Formula	Case	Theory	Remark	Result
thermal ALD of Ir on Ir(111) from Ir(CH2CHCHCH2)Cp, then HI, then H2	doses: 10 Pa for 2 s then 100 Pa for 10 s then 100 Pa for 10 s, with 5 s purges	a mean-field microkinetic model on RPBE//rev-vdW-DF2 (worse than guessing on published processes)	this model missed its lab check; the model has no sink for the precursor's carbon, so any that stays limits growth; no growth of Ir; that may be false, as this functional puts deposition too far uphill	net GPC (Ir, 100 °C) 0.00 atoms/nm²; net GPC (Ir, 200 °C) 0.00 atoms/nm²; net GPC (Ir, 300 °C) 0.00 atoms/nm²; net GPC (Ir, 400 °C) 0.00 atoms/nm²
IrCl₃–purge–SiCl₄–purge–H₂–purge sequence for thermal ALD of IrSi on the Si-terminated IrSi(011) substrate (lattice constants b < a < c)	doses: 10 Pa for 2 s then 100 Pa for 10 s then 100 Pa for 10 s, with 5 s purges	a mean-field microkinetic model on r2SCAN+rVV10//rev-vdW-DF2 (worse than guessing on published processes)	this model missed its lab check; growth from the precursor alone may be false; some by-products' volatility is assumed; saturation is unsure, as dense layers rebuild the surface; self-limited growth, off the film's composition	net GPC (Ir, 200 °C) 4.8 atoms/nm²; net GPC (Si, 200 °C) 0.00 atoms/nm²